Computed values

- Ti2ZnN (space group #194), W substitutional on Ti, site fraction 1/16: r²SCAN ΔE_sub 2.1 eV